Calculated properties

NdCuSi (I41md), (112) surface by RPBE -> RPBE molecular adsorption energy of N₂ -0.15 eV
W₂MoReC₄(001) surface (Pmm2, #25) by RPBE -> RPBE molecular adsorption energy of N₂ -0.50 eV
TmPtAs(0001) surface (P6₃/mmc, #194) by RPBE -> RPBE molecular adsorption energy of N₂ -0.55 eV
LaNiIn (P-62m), (11-21) surface by RPBE -> RPBE molecular adsorption energy of N₂ -0.43 eV
TiV₂Ru₅Ge₂(11-20) surface (R3m, #160) by RPBE -> RPBE molecular adsorption energy of N₂ -0.64 eV
Gd2Ru2Al (C2/c), (11-1) surface by RPBE -> RPBE molecular adsorption energy of N₂ -1.06 eV
ZrTc2Sb (Fm-3m), (110) surface by RPBE -> RPBE molecular adsorption energy of N₂ -1.45 eV